r2SCAN+rVV10 shifted to the HSE06 gap run on Rb2PoBr6 [I4/m] finished: ordinary index n_o at 589 nm (E ⊥ c) = 2.25, n (E ∥ c, λ = 589 nm) = 2.23
r2SCAN+U shifted to the HSE06 gap run on Cd(VO)2(PO4)2 [Fdd2] finished: refractive index for 589 nm light polarised parallel to the a-axis = 2.09, index of refraction for b-polarized light (589 nm) = 1.90, n (E ∥ c, λ = 589 nm) = 1.99
r2SCAN shifted to the HSE06 gap run on AgCuPdF6 [P42nm] finished: ordinary index n_o at 589 nm (E ⊥ c) = 1.39, n (E ∥ c, λ = 589 nm) = 1.49
r2SCAN+rVV10 shifted to the HSE06 gap run on GdAg3Br6 [C2] finished: refractive index at 589 nm at 34° to the c axis = 2.06, index of refraction for b-polarized light (589 nm) = 2.07, refractive index at 589 nm in a direction 14° from the a axis = 2.08
r2SCAN shifted to the HSE06 gap + spin-orbit coupling run on Bi2OSe2 [Ibam] finished: refractive index for 589 nm light polarised parallel to the a-axis = 4.30, index of refraction for b-polarized light (589 nm) = 5.62, n (E ∥ c, λ = 589 nm) = 4.60
r2SCAN+U+rVV10 shifted to the HSE06 gap run on C7H9CoNO7 [P-1] finished: refractive index at 589 nm at 36° to the c axis = 1.62, refractive index at 589 nm in a direction 24° from the b axis = 1.82, refractive index at 589 nm in a direction 38° from the a axis = 1.87
r2SCAN shifted to the HSE06 gap run on RbV3O8 [P21/m] finished: refractive index at 589 nm at 8° to the c axis = 2.09, index of refraction for b-polarized light (589 nm) = 2.27, index of refraction at 589 nm approximately perpendicular to the bc-plane = 2.30
r2SCAN shifted to the HSE06 gap run on SrLa4Si3O13 [P63] finished: ordinary index n_o at 589 nm (E ⊥ c) = 1.84, n (E ∥ c, λ = 589 nm) = 1.83; vs experimental value: SrLa4Si3O13 (P63/m): refractive index = 1.792 (single crystal, in the basal plane, Nd-doped laser crystal), refractive index = 1.764 (single crystal, along c, Nd-doped laser crystal)
r2SCAN shifted to the HSE06 gap run on Na5LiO2Se [P4/mmm] finished: ordinary index n_o at 589 nm (E ⊥ c) = 1.91, n (E ∥ c, λ = 589 nm) = 1.87
r2SCAN+U+rVV10 shifted to the HSE06 gap run on CeVBr6 [C2/m] finished: refractive index at 589 nm at 54° to the c axis = 0.69, refractive index at 589 nm in a direction 35° from the a axis = 2.17, index of refraction for b-polarized light (589 nm) = 2.12
r2SCAN+rVV10 shifted to the HSE06 gap run on Ba8As3PBr4 [R-3m] finished: ordinary index n_o at 589 nm (E ⊥ c) = 2.73, n (E ∥ c, λ = 589 nm) = 2.70
r2SCAN shifted to the HSE06 gap run on EuCu2SiS4 [I-42m] finished: ordinary index n_o at 589 nm (E ⊥ c) = 2.71, n (E ∥ c, λ = 589 nm) = 2.50
r2SCAN shifted to the HSE06 gap run on CsY(SeO4)2 [P-3] finished: ordinary index n_o at 589 nm (E ⊥ c) = 1.62, n (E ∥ c, λ = 589 nm) = 1.64
r2SCAN+rVV10 shifted to the HSE06 gap run on C4H16Fe3N4Se4 [C2/c] finished: index of refraction for b-polarized light (589 nm) = 2.27, refractive index at 589 nm at 14° to the c axis = 2.48, refractive index at 589 nm in a direction 45° from the a axis = 2.64
r2SCAN+rVV10 shifted to the HSE06 gap run on Na2CuPuCl8 [P-1] finished: refractive index at 589 nm in a direction 24° from the b axis = 1.78, refractive index at 589 nm in a direction 45° from the a axis = 1.94, refractive index at 589 nm at 26° to the c axis = 2.03
r2SCAN shifted to the HSE06 gap run on AgMgF4 [P21/c] finished: refractive index at 589 nm at 28° to the c axis = 1.66, refractive index at 589 nm in a direction 11° from the a axis = 1.70, index of refraction for b-polarized light (589 nm) = 1.77